## In0.625Ga0.375As0.25P0.75/In0.625Al0.375As on In0.625Al0.375As(001)
HSE06+SOC results
conduction band offset Ec(In0.625Al0.375As) − Ec(In0.625Ga0.375As0.25P0.75): 0.0755 eV
valence band offset Ev(In0.625Ga0.375As0.25P0.75) − Ev(In0.625Al0.375As): 0.0125 eV
calculated energy gap of In0.625Ga0.375As0.25P0.75: 1.05 eV
calculated energy gap of In0.625Al0.375As: 1.13 eV